rev-vdW-DF2 with HSE06 band edges run on c-boron nitride, P replacing N, with the pure elements as reservoirs (remark: not converged with the cell's size; not checked against measurements) finished: formation energy with the Fermi level at midgap = 7.02 eV, ground-state defect charge for E_F − E_V = E_g/2 = 0.00 e
r2SCAN+rVV10 with HSE06 band edges run on ordered In0.75Al0.25As (space group P-43m, no. 215), interstitial F atom, an ordered alloy, with the pure elements as reservoirs (remark: a lower state may be missing; not checked against measurements) finished: formation energy with the Fermi level at midgap = -3.02 eV, ground-state defect charge for E_F − E_V = E_g/2 = -1 e